compound; space group; system; theory; result
tetragonal TiW2Pt2Al3; #99; -; DFT (PBEsol); "elastic stiffness coefficient c33 344.3 GPa; elastic stiffness coefficient c44 81.12 GPa; Poisson's ratio (Hill) 0.352"
rhombohedral In3Al2NAs4; #160; -; DFT (PBEsol); "elastic stiffness coefficient c33 133.2 GPa; elastic stiffness coefficient c44 26.82 GPa; Poisson's ratio (Hill) 0.317; empirically estimated Vickers hardness 4.316 GPa; isotropic aggregate VP 4.586 km/s; polycrystalline shear wave velocity 2.372 km/s"
Zr4CSb2P; P-3m1; -; DFT (PBEsol); "elastic stiffness coefficient c33 219.3 GPa; elastic stiffness coefficient c44 120.4 GPa; Poisson's ratio (Hill) 0.333; isotropic aggregate VP 5.359 km/s; polycrystalline shear wave velocity 2.681 km/s; elastic-constant Debye temperature TD 335.6 K"
trigonal K2AlF6; #164; -; DFT (r2SCAN); "elastic stiffness coefficient c33 48.42 GPa; elastic stiffness coefficient c44 15.98 GPa; Poisson's ratio (Hill) 0.312; isotropic aggregate VP 4.415 km/s; polycrystalline shear wave velocity 2.310 km/s; elastic-constant Debye temperature TD 322.2 K"
rhombohedral LaFeAl4Ge2; #166; -; DFT (PBEsol); "elastic stiffness coefficient c33 152.8 GPa; elastic stiffness coefficient c44 55.15 GPa; Poisson's ratio (Hill) 0.274; isotropic aggregate VP 5.614 km/s; polycrystalline shear wave velocity 3.135 km/s; elastic-constant Debye temperature TD 388.3 K"
tetragonal RuIrNi2Si8; #123; -; DFT (PBEsol); "elastic stiffness coefficient c33 230.1 GPa; elastic stiffness coefficient c44 85.62 GPa; Poisson's ratio (Hill) 0.365; isotropic aggregate VP 6.213 km/s; polycrystalline shear wave velocity 2.861 km/s; elastic-constant Debye temperature TD 398.3 K"
hexagonal LaAu3Cu2; #191; -; DFT (PBEsol); "elastic stiffness coefficient c33 184.2 GPa; elastic stiffness coefficient c44 40.88 GPa; isotropically averaged Drude plasma energy 5.168 eV; basal-plane Drude plasma energy ħω_p 4.100 eV; ħω_p,c 6.820 eV; directionally averaged resistivity–mean free path product 11.16 10⁻¹⁶ Ω m²"
MgLi2SiTe4; I-42m; -; optB88-vdW; "elastic stiffness coefficient c33 31.47 GPa; elastic stiffness coefficient c44 10.11 GPa; Poisson's ratio (Hill) 0.338; isotropic aggregate VP 3.171 km/s; polycrystalline shear wave velocity 1.567 km/s; elastic-constant Debye temperature TD 167.1 K"
trigonal TaSi2C3; #156; -; DFT (PBEsol); "elastic stiffness coefficient c33 436.2 GPa; elastic stiffness coefficient c44 53.59 GPa; Poisson's ratio (Hill) 0.298; isotropic aggregate VP 7.286 km/s; polycrystalline shear wave velocity 3.911 km/s; elastic-constant Debye temperature TD 574.7 K"
tetragonal ZrNi2Si2; #139; at 7.5 GPa; DFT (PBEsol); "elastic stiffness coefficient c33 337.2 GPa; elastic stiffness coefficient c44 117.1 GPa; Poisson's ratio (Hill) 0.304; isotropic aggregate VP 7.156 km/s; polycrystalline shear wave velocity 3.798 km/s; elastic-constant Debye temperature TD 538.4 K"
tetragonal BaCaLa2Ir; #123; -; optB88-vdW; "elastic stiffness coefficient c33 75.33 GPa; elastic stiffness coefficient c44 15.23 GPa; Poisson's ratio (Hill) 0.307; isotropic aggregate VP 3.573 km/s; polycrystalline shear wave velocity 1.885 km/s; elastic-constant Debye temperature TD 187.9 K"
Ta4CSb2P; P-3m1; -; DFT (PBEsol); "elastic stiffness coefficient c33 258.5 GPa; elastic stiffness coefficient c44 104.3 GPa; Poisson's ratio (Hill) 0.309; isotropic aggregate VP 4.678 km/s; polycrystalline shear wave velocity 2.458 km/s; elastic-constant Debye temperature TD 318.9 K"
tetragonal Mo8Pd; #139; -; DFT (r2SCAN); "elastic stiffness coefficient c33 423.3 GPa; elastic stiffness coefficient c44 76.45 GPa; Poisson's ratio (Hill) 0.353; isotropic aggregate VP 5.936 km/s; polycrystalline shear wave velocity 2.832 km/s; elastic-constant Debye temperature TD 379.1 K"
tetragonal ordered MgS0.25Se0.5Te0.25; #115; -; DFT (PBEsol); "elastic stiffness coefficient c33 51.92 GPa; elastic stiffness coefficient c44 20.21 GPa; Poisson's ratio (Hill) 0.363; isotropic aggregate VP 4.520 km/s; polycrystalline shear wave velocity 2.098 km/s; elastic-constant Debye temperature TD 235.1 K"
rhombohedral Li4NI; #166; -; DFT (PBEsol); "elastic stiffness coefficient c33 68.71 GPa; elastic stiffness coefficient c44 24.76 GPa; Poisson's ratio (Hill) 0.239; isotropic aggregate VP 4.710 km/s; polycrystalline shear wave velocity 2.758 km/s; elastic-constant Debye temperature TD 367.1 K"
La2Cu; P-3m1; -; hybrid DFT (HSE06); "elastic stiffness coefficient c33 63.53 GPa; elastic stiffness coefficient c44 17.95 GPa; Poisson's ratio (Hill) 0.360; isotropic aggregate VP 2.697 km/s; polycrystalline shear wave velocity 1.260 km/s; elastic-constant Debye temperature TD 134.7 K"
trigonal Pd9Mg2Cd; #164; -; DFT (PBEsol); "elastic stiffness coefficient c33 250.3 GPa; elastic stiffness coefficient c44 40.07 GPa; Poisson's ratio (Hill) 0.366; isotropic aggregate VP 4.623 km/s; polycrystalline shear wave velocity 2.127 km/s; elastic-constant Debye temperature TD 288.7 K"
SrZrSb; I4/mmm; -; DFT (PBEsol); "elastic stiffness coefficient c33 67.05 GPa; elastic stiffness coefficient c44 32.26 GPa; Poisson's ratio (Hill) 0.247; isotropic aggregate VP 3.826 km/s; polycrystalline shear wave velocity 2.219 km/s; elastic-constant Debye temperature TD 240.3 K"
hexagonal Mg2NiSi; #194; -; DFT (PBEsol); "elastic stiffness coefficient c33 100.5 GPa; elastic stiffness coefficient c44 58.42 GPa; Poisson's ratio (Hill) 0.218; isotropic aggregate VP 6.692 km/s; polycrystalline shear wave velocity 4.017 km/s; elastic-constant Debye temperature TD 530.9 K"
trigonal InAl2AsBi2; #156; -; DFT (PBEsol); "elastic stiffness coefficient c33 85.72 GPa; elastic stiffness coefficient c44 18.44 GPa; Poisson's ratio (Hill) 0.314; isotropic aggregate VP 3.460 km/s; polycrystalline shear wave velocity 1.800 km/s; elastic-constant Debye temperature TD 191.8 K"
tetragonal Na2CaMgAs2; #115; -; N12; "elastic stiffness coefficient c33 57.32 GPa; elastic stiffness coefficient c44 11.10 GPa; Poisson's ratio (Hill) 0.269; isotropic aggregate VP 4.220 km/s; polycrystalline shear wave velocity 2.374 km/s; elastic-constant Debye temperature TD 268.8 K"
rhombohedral Te2As2S; #166; -; DFT (LDA); "elastic stiffness coefficient c33 42.94 GPa; elastic stiffness coefficient c44 19.01 GPa; Poisson's ratio (Hill) 0.238"
rhombohedral CsNCO; #160; -; DFT (PBEsol); "elastic stiffness coefficient c33 26.59 GPa; elastic stiffness coefficient c44 2.18 GPa; Poisson's ratio (Hill) 0.398; isotropic aggregate VP 2.550 km/s; polycrystalline shear wave velocity 1.050 km/s; elastic-constant Debye temperature TD 118.9 K"
tetragonal HgBe4S5; #119; -; DFT (PBEsol); "elastic stiffness coefficient c33 147.1 GPa; elastic stiffness coefficient c44 57.77 GPa; Poisson's ratio (Hill) 0.269; isotropic aggregate VP 6.096 km/s; polycrystalline shear wave velocity 3.429 km/s; elastic-constant Debye temperature TD 450.7 K"
trigonal Ba2PbS3; #164; -; DFT (PBEsol); "elastic stiffness coefficient c33 73.39 GPa; elastic stiffness coefficient c44 39.05 GPa; Poisson's ratio (Hill) 0.275; isotropic aggregate VP 4.001 km/s; polycrystalline shear wave velocity 2.229 km/s; elastic-constant Debye temperature TD 238.3 K"
tetragonal SrGaAlS4; #125; -; DFT (PBEsol); "elastic stiffness coefficient c33 118.2 GPa; elastic stiffness coefficient c44 21.52 GPa; highest Gamma-point phonon wavenumber of the calculated cell 461.2 cm-1; Poisson's ratio (Hill) 0.246; isotropic aggregate VP 4.655 km/s; polycrystalline shear wave velocity 2.702 km/s"
tetragonal CsK2OCl; #127; -; DFT (PBEsol); "elastic stiffness coefficient c33 44.95 GPa; elastic stiffness coefficient c44 8.48 GPa; Poisson's ratio (Hill) 0.259; isotropic aggregate VP 3.389 km/s; polycrystalline shear wave velocity 1.932 km/s; elastic-constant Debye temperature TD 207.8 K"
hexagonal VWGe; #189; -; DFT (PBEsol); "elastic stiffness coefficient c33 288.6 GPa; elastic stiffness coefficient c44 90.96 GPa; Poisson's ratio (Hill) 0.345; isotropic aggregate VP 5.310 km/s; polycrystalline shear wave velocity 2.583 km/s; elastic-constant Debye temperature TD 354.3 K"
tetragonal MgSeO4; #82; -; DFT (PBEsol); "elastic stiffness coefficient c33 15.75 GPa; elastic stiffness coefficient c44 5.58 GPa; Poisson's ratio (Hill) 0.273; isotropic aggregate VP 2.897 km/s; polycrystalline shear wave velocity 1.619 km/s; elastic-constant Debye temperature TD 202.2 K"
tetragonal FeCu2Ga4; #139; -; DFT (PBEsol); "elastic stiffness coefficient c33 189.6 GPa; elastic stiffness coefficient c44 71.94 GPa; Poisson's ratio (Hill) 0.303; isotropic aggregate VP 5.080 km/s; polycrystalline shear wave velocity 2.702 km/s; elastic-constant Debye temperature TD 375.4 K"
tetragonal Pd7Pb; #139; -; DFT (PBEsol); "elastic stiffness coefficient c33 211.3 GPa; elastic stiffness coefficient c44 74.88 GPa; Poisson's ratio (Hill) 0.382; isotropic aggregate VP 4.355 km/s; polycrystalline shear wave velocity 1.905 km/s; elastic-constant Debye temperature TD 257.1 K"
hexagonal Y3CuAl3Sn2; #189; -; DFT (PBEsol); "elastic stiffness coefficient c33 144.8 GPa; elastic stiffness coefficient c44 67.52 GPa; Poisson's ratio (Hill) 0.251; isotropic aggregate VP 5.041 km/s; polycrystalline shear wave velocity 2.907 km/s; elastic-constant Debye temperature TD 346.9 K"